DFT results

Within DFT (r2SCAN), Ca$_{2}$Ge$_{7}$O$_{16}$ (space group P-4b2) is found to have a formation energy of -2.12 eV atom⁻¹. Mn$_{2}$Ir$_{3}$Ga$_{2}$ (space group Immm) was studied in DFT (r2SCAN), where its net spin moment equals 0.00 Bohr magnetons per atom. CoNi12Ga2Sb (space group P4/mmm) was studied in DFT (r2SCAN) (remark: the magnetic order is undecided), where its net spin moment equals 0.00 Bohr magnetons per atom. A15 Zr$_{3}$Sn was studied in DFT (r2SCAN), where its B$_{0}$ equals 106 GPa. Nb15O37 (space group C2/m) was studied in DFT (r2SCAN), where its shear modulus equals 66 GPa and its Young's modulus E equals 175 GPa. Ni16TlAl10P2 (space group P4/mmm) was studied in DFT (r2SCAN), where its formation energy equals -0.53 eV atom⁻¹. Within DFT (r2SCAN), Mg$_{11}$Zn$_{4}$TiS$_{16}$ (space group I-42m) is found to have a shear modulus of 23 GPa and a Young's modulus E of 61 GPa. Within DFT (r2SCAN), Mn$_{10}$AlSi$_{9}$N$_{20}$ (space group P1) is found to have a largest atomic magnetic moment of 3.77 Bohr magnetons, a magnetization of 0.03 T and an energy gain of the FM state over the most stable alternative spin configuration of -361 meV per magnetic atom. Within DFT (r2SCAN), NaNiP (space group P4/nmm) is found to have an atomic volume of 16.2 Å³/atom. BaTm$_{2}$Se$_{4}$ (space group Pnma) was studied in r2SCAN+rVV10, where its energy cost of the most favourable interchange of two atoms of different species equals 2.50 eV. A neutral vacancy on the Bi sublattice ($\mathrm{V_{Bi}}$) in Ca$_{5}$Ag$_{2}$Bi (space group I4/mcm) (Bi-rich conditions) was studied in DFT (r2SCAN), where its energy of formation equals 3.04 eV. Cu$_{6}$Te$_{3}$S (space group R3c) was studied in r2SCAN+rVV10, where its net spin moment equals 0.00 Bohr magnetons per atom.